- (001)-oriented MgCr₄Pd₅Pt₂ surface [P4/mmm, tetragonal]: RPBE E_ads(O) from RPBE 0.44 eV, E_ads of CO (RPBE) -1.08 eV, DFT-RPBE adsorption energy of atomic oxygen minus that of CO 1.52 eV
- Ni₈Al₂P [I4/mmm, tetragonal], slab: large: RPBE E_ads(O) from RPBE 0.11 eV
- (001)-oriented Mn₃Rh₄PdAgIn₃ surface [I4̄m2, tetragonal]: RPBE E_ads(O) from RPBE 1.00 eV, E_ads of CO (RPBE) -0.77 eV, DFT-RPBE adsorption energy of atomic oxygen minus that of CO 1.77 eV
- (101)-oriented CoGaAl surface [Pnma, orthorhombic]: RPBE E_ads(O) from RPBE -0.61 eV
- CsPb3O6 [Cmcm], (001) surface, slab: large: RPBE (remark: relaxed again to a volume 9% larger than its try's) E_ads(O) from RPBE 2.79 eV
- (001)-oriented CoNi₃Pt₂ surface [C2/m, monoclinic], slab: large: RPBE E_ads(O) from RPBE 1.45 eV
- Mg2Ir5AlB2 [P4/mbm], (110) surface: RPBE E_ads(O) from RPBE -0.88 eV, E_ads(C) from RPBE 1.22 eV, RPBE adsorption energy of C relative to that of O 2.10 eV
- (111)-oriented BiCu₆O₈ surface [Fm3̄m, cubic], slab: large: RPBE E_ads(O) from RPBE 2.64 eV, E_ads of OOH (RPBE) 3.82 eV, DFT-RPBE adsorption energy of atomic oxygen minus that of OOH -1.18 eV
- AgPtO3 [Cmmm], (110) surface: RPBE E_ads(O) from RPBE 2.87 eV, E_ads(Cl) from RPBE -0.23 eV, RPBE adsorption energy of O relative to that of Cl 3.10 eV
- (112̄0)-oriented Ba₃GeO₄ surface [R3m, rhombohedral]: RPBE E_ads(O) from RPBE -0.64 eV
- (001)-oriented NaNi₂₈Zn₂₂Ga₅ surface [C2/m, monoclinic]: RPBE E_ads(O) from RPBE 0.16 eV, E_ads of CO (RPBE) -1.47 eV, DFT-RPBE adsorption energy of atomic oxygen minus that of CO 1.63 eV
- (101̄)-oriented Y₂PdGa surface [P2₁/m, monoclinic]: RPBE E_ads(O) from RPBE -2.14 eV
- PrNi2As2 [P4/nmm], (112) surface: RPBE E_ads(O) from RPBE 0.04 eV, E_ads of CO (RPBE) -1.32 eV, DFT-RPBE adsorption energy of atomic oxygen minus that of CO 1.36 eV
- Cu3OCl2 [Imm2], (010) surface, slab: large: RPBE (remark: relaxed again to a volume 12% larger than its try's) E_ads(O) from RPBE 2.38 eV, E_ads of OOH (RPBE) 4.36 eV, DFT-RPBE adsorption energy of atomic oxygen minus that of OOH -1.97 eV
- (001)-oriented GaZr₄P₂Te₄ surface [P2/m, monoclinic], slab: large: RPBE E_ads(O) from RPBE 1.70 eV
- (101̄1)-oriented MnNi₂InN surface [P3̄m1, trigonal]: RPBE E_ads(O) from RPBE 0.36 eV, E_ads of CO (RPBE) -1.41 eV, DFT-RPBE adsorption energy of atomic oxygen minus that of CO 1.77 eV
- (0001)-oriented Mg₃Co₆IrZnP₆ surface [R3̄m, rhombohedral]: RPBE E_ads(O) from RPBE 0.11 eV, E_ads of CO (RPBE) -1.49 eV, DFT-RPBE adsorption energy of atomic oxygen minus that of CO 1.59 eV
- Pd9Au2Hg2InSb2 [Cmmm], (010) surface: RPBE E_ads(O) from RPBE 2.73 eV, E_ads of OOH (RPBE) 4.30 eV, DFT-RPBE adsorption energy of atomic oxygen minus that of OOH -1.56 eV
- (0001)-oriented Ru₃Pt₂ surface [P6₃/mmc, hexagonal]: RPBE E_ads(O) from RPBE 2.15 eV
- (201)-oriented NaRh₂Sn₂ surface [P4/mbm, tetragonal]: RPBE E_ads(O) from RPBE 0.50 eV, E_ads of CO (RPBE) -1.76 eV, DFT-RPBE adsorption energy of atomic oxygen minus that of CO 2.26 eV
- (0001)-oriented Ti₄Au₂SiC₂ surface [P6₃/mmc, hexagonal], slab: large: RPBE E_ads(O) from RPBE 2.55 eV
- (001)-oriented TlCo₃O₆ surface [Cmcm, orthorhombic]: RPBE (remark: relaxed again to a c axis 19% longer than its try's) E_ads(O) from RPBE 3.32 eV, E_ads(Cl) from RPBE 0.37 eV, RPBE adsorption energy of O relative to that of Cl 2.95 eV
- (112̄)-oriented Fe₃Ir₂ surface [C2/m, monoclinic]: RPBE E_ads(O) from RPBE -0.10 eV, E_ads of CO (RPBE) -1.96 eV, DFT-RPBE adsorption energy of atomic oxygen minus that of CO 1.86 eV
- (001)-oriented Pd₂Cu₁₀AgAu₁₁ surface [P4̄m2, tetragonal]: RPBE E_ads(O) from RPBE 2.31 eV, E_ads of OOH (RPBE) 4.23 eV, DFT-RPBE adsorption energy of atomic oxygen minus that of OOH -1.92 eV
- (0001)-oriented HfTa₂B₂C₂ surface [P6̄m2, hexagonal]: RPBE E_ads(O) from RPBE -2.04 eV
- Mg2Cr8Ir4Pd9Ag [P4/mmm], (001) surface: RPBE E_ads(O) from RPBE 0.29 eV, E_ads of CO (RPBE) -0.69 eV, DFT-RPBE adsorption energy of atomic oxygen minus that of CO 0.98 eV
- (101̄0)-oriented Cu₃As surface [P6₃/mmc, hexagonal]: RPBE E_ads(O) from RPBE 1.41 eV
- (0001)-oriented Hf₂Hg₂N surface [P3̄m1, trigonal], slab: large: RPBE E_ads(O) from RPBE 1.81 eV
- Ru2MnSn [Cmcm], (010) surface: RPBE E_ads(O) from RPBE -0.27 eV, E_ads(N) from RPBE -0.68 eV, RPBE adsorption energy of N relative to that of O -0.41 eV